DFT results

When an O atom (bonded to 1 Ga and 2 Zn; to 1 In, 1 Ga and 2 Zn without the defect; 3.43 Å from the defect) at an O vacancy (charge +2; the missing O was bonded to 1 In, 1 Ga and 1 Zn; nearest metals Zn at 2.3 Å, Zn at 2.8 Å, Ga at 3.0 Å, Ga at 3.0 Å and In at 3.2 Å) in amorphous InGaZnO4 (cooled at 3 K/ps) is calculated with r2SCAN meta-GGA (remark: such values missed their lab check; a learned potential made the glass), the C_Q(¹⁷O) is 4.74 MHz and the quadrupolar asymmetry parameter ηQ is 0.18.